First-principles data

r2SCAN meta-GGA gives ordered Hf0.5Ti0.5WO4 (#8) a mean distance from Hf to its 6 nearest neighbours of 2.089 Å and a mean distance from Ti to its 6 nearest neighbours of 2.047 Å. HSE06 hybrid DFT gives a silicon-for-gallium substitution (site 1 of 3) in Ga4Cu3Sr2Ge (#115) (6.25% Si-doped) a density of states within about 0.4 eV of the Fermi level of 0.314 states/eV per atom.